{"formula": "a-C-B-Si-O (14 at.% B, 10 at.% Si and 7 at.% O, balance C, 2.525 g/cc)", "xc": "r2SCAN+rVV10", "remark": "a learned potential made the glass", "tensile modulus [GPa]": 262, "mean coordination": 3.29, "avg. bond length [Å]": 1.568, "formation energy per atom [eV atom⁻¹]": 0.148, "hydrostatic stress (compression positive) [GPa]": 2.6}
{"formula": "a-Zr-Si-Hf-O (cation ratio Zr:Si:Hf = 44:29:27)", "xc": "r2SCAN with HSE06's shift", "remark": "a learned potential made the glass", "calculated Tauc optical gap [eV]": 5.44, "refractive index (633 nm)": 1.967}
{"formula": "amorphous Sb27As17Si12Se44", "xc": "r2SCAN with HSE06's shift", "remark": "a learned potential made the glass", "refractive index (1550 nm)": 3.182}
{"formula": "amorphous Hf95La5 oxide", "xc": "r2SCAN with HSE06's shift", "remark": "a learned potential made the glass", "calculated Tauc optical gap [eV]": 5.41, "refractive index (633 nm)": 2.081}